{"formula": "C13H9MnNO5", "sg": "Imma, #74", "xc": "r²SCAN+rVV10", "size of the Mn NMR quadrupolar coupling CQ [MHz]": 19.2, "highest pure quadrupole resonance frequency of manganese [MHz]": 5.68}